First-principles data

formula, space group, theory, bulk modulus [GPa]
Al2 Cu1 Ru1, P4/mmm, PET-OMAD-S (machine-learned potential), 159